Calculated properties

Crystal & Method & Remark & Result \\
\hline
R-3m Ge4As2Te7(0001) on Pm-3m Mg3NF3(100) & r2SCAN+rVV10 & - & work of separation 0.35 J/m²; shortest distance across 3.33 Å; interface dipole 0.25 eV \\
cubic HgF$_2$(111) with a cubic V$_3$Sb(111) overlayer & r2SCAN+rVV10 & this method failed a lab check: work of separation & work of separation 4.26 J/m² \\
cubic Nb$_3$Sn(111) with a tetragonal TiAl(101) overlayer & r2SCAN+rVV10 & - & work of separation 3.30 J/m²; shortest distance across 2.60 Å; contact potential 0.68 eV \\
R-3c Ga2O3(10-11) on Fm-3m YN(100) & r2SCAN+rVV10 & - & work of separation 1.81 J/m²; shortest distance across 1.97 Å; interface dipole 2.76 eV \\
orthorhombic LaGaO$_3$(110) with a hexagonal BeO(0001)A overlayer & r2SCAN+rVV10 & - & work of separation 2.60 J/m²; shortest distance across 1.51 Å; interface dipole -0.85 eV \\
Pt3Sn(111) on ZrO2(101) (tetragonal zirconia structure) & r2SCAN+rVV10 & this method failed a lab check: a work of adhesion's change between two substrates & work of separation 0.91 J/m²; work of adhesion (at most twice the metal's surface energy) 0.91 J/m²; contact angle 118 degrees \\
CoAl(110) on TiB(101) (FeB structure) & r2SCAN+rVV10 & - & work of separation 3.42 J/m²; work of adhesion (at most twice the metal's surface energy) 3.42 J/m²; contact angle 74 degrees; spacing 1.60 Å \\
La-terminated La$_2$SiO$_5$(010) (X1 oxyorthosilicate structure) covered by Ni(111) & r2SCAN+rVV10 & this method failed a lab check: a work of adhesion's change between two substrates & work of separation 1.22 J/m²; work of adhesion (at most twice the metal's surface energy) 1.22 J/m²; contact angle 120 degrees \\
rhombohedral PdCoO$_2$(01$\bar{1}$2) with a tetragonal SrNb$_4$O$_6$(001) overlayer & r2SCAN+rVV10 & - & work of separation 1.72 J/m²; shortest distance across 2.49 Å; contact potential -3.20 eV \\
CaF2-type NiSi$_2$(111) with a cubic Ta$_3$Al$_2$C(110) overlayer & r2SCAN+rVV10 & - & work of separation 3.28 J/m²; shortest distance across 2.41 Å; contact potential -0.55 eV \\
I4/mmm TaNi2(001) on Cm B4C(010) & r2SCAN+rVV10 & this method failed a lab check: work of separation & work of separation 4.42 J/m² \\
tetragonal AlInP$_2$(112) [zincblende (110)] with a cubic ScN(100) overlayer & r2SCAN+rVV10 & - & work of separation 0.71 J/m²; shortest distance across 1.95 Å; interface dipole -1.81 eV \\